{"formula": "TiZr2Rh4Zn", "sg": "R-3m", "xc": "r²SCAN", "D(E) averaged from about 0.2 eV below to about 0.2 eV above EF [states/eV per atom]": 0.834}
{"formula": "Rh5Al3", "sg": "Cmmm", "xc": "CHGNet 0.3.0 (machine-learned potential)", "volume per atom [A^3/atom]": 13.9}
{"formula": "Cd4AtI7", "sg": "Cm", "xc": "r²SCAN", "remark": "doubtful", "directionally averaged hole effective mass (harmonic mean) [m_0]": 0.796}
{"formula": "IrCr2SbO8", "sg": "Cmmm", "xc": "r²SCAN", "remark": "doubtful", "a [angstrom]": 6.368, "cell parameter along the b axis [angstrom]": 6.453, "cell length c [angstrom]": 6.141, "ρ [g/cm³]": 7.185, "average nearest-neighbor distance ⟨dNN⟩ [angstrom]": 1.956, "shortest Cr–neighbor distance in the first coordination shell [angstrom]": 1.953}
{"formula": "Rh3Zn2Sb", "sg": "P-3m1", "case": "-2.4% uniaxial strain along [11-20], other dimensions held", "xc": "GGA-PBEsol", "calculated band gap Eg [eV]": 0.00}
{"formula": "Co2HfSi2", "sg": "I4/mmm", "case": "+2% [110] uniaxial strain", "xc": "GGA-PBEsol", "volume per atom [A^3/atom]": 13.1}
{"formula": "FePd2Ni", "sg": "P2/m", "xc": "HSE06", "D(E) averaged from about 0.2 eV below to about 0.2 eV above EF [states/eV per atom]": 0.305, "spin polarization P close to the Fermi level [%]": -33.26, "highest spin moment of any atom [μB]": 3.449}
{"formula": "Mo3GeSi5", "sg": "I4mm", "case": "biaxially strained by -1% in the (110) plane", "xc": "GGA-PBEsol", "volume per atom [A^3/atom]": 13.3}
{"formula": "NiSbO2", "sg": "C2221", "case": "spins ferromagnetic", "xc": "r²SCAN", "volume per atom [A^3/atom]": 13.6}
{"formula": "Ni2ZrSnO6", "sg": "R3", "case": "FM", "xc": "PBEsol+SOC", "highest spin moment of any atom [μB]": 1.541, "magnitude of the largest atomic orbital magnetic moment [μB]": 0.134}
{"formula": "hexagonal strontium nickelate", "sg": "P63/mmc", "case": "under an applied pressure of 3 GPa", "xc": "HSE06", "volume per atom [A^3/atom]": 11.6}
{"formula": "SnReSe4", "sg": "P2/m", "xc": "rev-vdW-DF2", "enthalpy of formation [eV/atom]": -0.18}
{"formula": "As4SO7", "sg": "P-1", "xc": "HSE06+D3", "calculated smallest valence-to-conduction band gap at the same k-point [eV]": 4.552}
{"formula": "AuAg2Sn4", "sg": "C2/m", "case": "biaxially strained by -3% in the (001) plane", "xc": "r²SCAN", "distance from gold to the furthest atom in its first coordination sphere [angstrom]": 2.956, "relative change in the (001) interplanar spacing [%]": 4.027}
{"formula": "NaGaAsH", "sg": "P63mc", "case": "on the lattice of NaGaPH", "xc": "r²SCAN", "strong-absorption edge at α = 10 × 10⁴ cm⁻¹ [eV]": 3.186, "R at 589 nm [%]": 24.92, "refractive index at a wavelength of 589 nm": 2.994, "extinction coefficient at 589 nm": 0.001, "refractive index at a wavelength of 193 nm": 2.066, "extinction coefficient at 193 nm": 1.913}
{"formula": "RbTlZn2P2", "sg": "P-3m1", "xc": "GGA-PBEsol", "Voigt–Reuss–Hill shear modulus [GPa]": 27.41, "VRH-averaged elastic modulus E [GPa]": 68.16, "C11 [GPa]": 114.8, "C12 [GPa]": 39.48, "C13 [GPa]": 17.23}